Compound & Space group & Case & Method & Remark & Result & measured \\
\hline
BaCu3O4 & Cmmm & +2.25% uniaxial strain along [001] & r²SCAN & doubtful & calculated bandgap 0.4 eV & - \\
trigonal AgNi$_{2}$Mg$_{6}$ & P$\bar{3}$m1 & using the Mg$_{6}$Ir$_{2}$Ag cell parameters & PBEsol & - & DOS within ~0.2 eV of E$_{F}$ 0.457 states/eV per atom & - \\
Ru2PdNi3GeSi2 & Ama2 & - & PBEsol & - & volume 12 Å³/atom & - \\
rhombohedral CB$_{4}$Cl$_{6}$O & R3m & +3% shear deformation between [11$\bar{2}$0] and [0001] & TASK & doubtful & hole eff. mass (directional harmonic avg.) 5.282 m₀ & - \\
Sc2FeCo3 & R-3m & - & HSE06 & - & volume 15 Å³/atom & - \\
Mo4IrRhCu2 & P4/mmm & - & HSE06 & - & DOS within ~0.2 eV of E$_{F}$ 0.735 states/eV per atom & - \\
orthorhombic Ni$_{3}$Nb & Pmmn & - & SG4 & - & DOS within ~0.2 eV of E$_{F}$ 0.649 states/eV per atom & - \\
monoclinic In$_{6}$GaAlN$_{6}$P$_{2}$ & Cm & - & r²SCAN & - & calculated density 5.897 g/cc; mean nearest-neighbour distance 2.103 Å; a-axis lattice constant 11.64 Å; cell length b 7.084 Å; cell length c 8.440 Å; β (conventional cell) 131.1 degrees & - \\
orthorhombic Al$_{4}$Cu$_{2}$Rh & Cmmm & - & PBEsol & - & formation energy -0.5 eV per atom & - \\
triclinic C$_{26}$H$_{8}$Br$_{2}$F$_{14}$N$_{2}$O$_{4}$ & P$\bar{1}$ & under 2 GPa & HSE06+D3 & doubtful: two programs disagree under rVV10 & m$_{e}$* 2.04 m₀ & - \\
CsRbNbCl4Br2 & I-4m2 & - & r2SCAN-L & - & DOS within ~0.2 eV of E$_{F}$ 1.271 states/eV per atom & - \\
monoclinic Ge$_{2}$Te$_{5}$ & C2/m & - & HSE06 & - & calculated bandgap 0.7 eV & - \\
rhombohedral Au$_{3}$Pt$_{5}$ & R$\bar{3}$m & - & LDA & doubtful & DOS within ~0.2 eV of E$_{F}$ 0.842 states/eV per atom & - \\
tetragonal Pd$_{2}$La$_{3}$ & I4/mmm & using the La$_{3}$Cu$_{2}$ cell parameters & HSE06 & - & DOS within ~0.2 eV of E$_{F}$ 1.026 states/eV per atom & - \\
orthorhombic USSe & Pnma & under uniaxial strain of +0.5% in the [100] direction & MVS & doubtful: the run may have ended in a false, metastable or unconverged electronic or spin state & magnetization M 0.7 μB per atom & unstrained USSe (PbCl2 type, Pnma): saturation moment per atom = 0.333 μB \\
MgZn3S2Te2 & R3m & on the lattice of CdZn3S2Te2 & optB86b-vdW & - & calculated smallest direct gap 0.402 eV & - \\